Calculated properties

At the r2SCAN+rVV10 level, NpI₄Cl (space group #87) shows an energy separation to the next valence band of the same spin of 0.15 eV.